Simulation summary

With r2SCAN meta-GGA, we obtain for MoWTi₂C₃ (Cm, #8) a mean Bader effective charge Q_B of Ti of 1.66 e, a mean Bader effective charge Q_B of W of 0.99 e, a mean Bader effective charge Q_B of Mo of 0.91 e and a mean Bader effective charge Q_B of C of -1.74 e.

Calculations on Ra₆Po₅ (C2/m, #12) with r2SCAN+rVV10 yield a mean Bader effective charge Q_B of Ra of 1.29 e and a mean Bader effective charge Q_B of Po of -1.44 e.

With r2SCAN meta-GGA, we obtain for Al₂GaAg₅ (Immm, #71) a mean Bader effective charge Q_B of Ag of -0.30 e, a mean Bader effective charge Q_B of Ga of -0.24 e and a mean Bader effective charge Q_B of Al of 0.87 e.

With r2SCAN+rVV10, we obtain for CaSrBaBr₆ (P3̄1c, #163) a mean Bader effective charge Q_B of Ba of 1.60 e, a mean Bader effective charge Q_B of Sr of 1.59 e, a mean Bader effective charge Q_B of Ca of 1.57 e and a mean Bader effective charge Q_B of Br of -0.79 e.

Calculations on Au₄AgPd₃ (C2/m, #12) with r2SCAN meta-GGA yield a mean Bader effective charge Q_B of Pd of 0.01 e, a mean Bader effective charge Q_B of Ag of 0.18 e and a mean Bader effective charge Q_B of Au of -0.05 e.

Calculations on Ra₄Te₃Se (Cmmm, #65) with r2SCAN+rVV10 yield a mean Bader effective charge Q_B of Ra of 1.45 e, a mean Bader effective charge Q_B of Te of -1.44 e and a mean Bader effective charge Q_B of Se of -1.49 e.

With r2SCAN meta-GGA, we obtain for ZnSc₂B₂ (Cmmm, #65) a mean Bader effective charge Q_B of Sc of 1.55 e, a mean Bader effective charge Q_B of Zn of -0.96 e and a mean Bader effective charge Q_B of B of -1.07 e.

Calculations on Ti2Te3 (P-1) with r2SCAN+rVV10 yield a mean Bader effective charge Q_B of Ti of 1.40 e and a mean Bader effective charge Q_B of Te of -0.93 e.

With r2SCAN meta-GGA, we obtain for Cd₃Y (Fm3̄m, #225) a mean Bader effective charge Q_B of Y of 1.50 e and a mean Bader effective charge Q_B of Cd of -0.50 e.

With r2SCAN meta-GGA, we obtain for RhHgTlF₆ (P312, #149) a mean Bader effective charge Q_B of Tl of 0.95 e, a mean Bader effective charge Q_B of Hg of 1.29 e, a mean Bader effective charge Q_B of Rh of 1.68 e and a mean Bader effective charge Q_B of F of -0.65 e.

With r2SCAN meta-GGA, we obtain for Ti₂C (P3̄m1, #164) a mean Bader effective charge Q_B of Ti of 1.05 e and a mean Bader effective charge Q_B of C of -2.11 e.

With r2SCAN meta-GGA, we obtain for Ni₄La₃As₄ (Immm, #71) a mean Bader effective charge Q_B of La of 1.53 e, a mean Bader effective charge Q_B of Ni of -0.25 e and a mean Bader effective charge Q_B of As of -0.90 e.